Calculated properties

β-Si3N4 (10-10) facet functionalized with NH2 at 4.5/nm² and NH at 4.5/nm², surface N atom (bonded to H and Si, and to Si of the adsorbate; accepting an H bond from N, donating an H bond to N; 0.1 Å above the adsorbate-free surface's top heavy atom) beside the adsorbed product of the step N-H* + SiMe3(NMe2) → N-SiMe3* + HNMe2, at a coverage of 0.76/nm² by HSE06 ΔSCF on r2SCAN+rVV10 geometries (remark: its lab check passed, but had no case like this; the product may have lower forms) => nitrogen 1s ionisation energy referred to the adsorbate-free surface's vacuum level after calibration against a single measured line 401.76 eV, XPS chemical shift of N 1s from the substrate component 0.36 eV